DFT results

diffusion Monte Carlo on cohesion (with LDA's fixed nodes) run on Ca3AlAs3 (space group Pnma) finished: cohesive energy by diffusion Monte Carlo = 3.70 eV per atom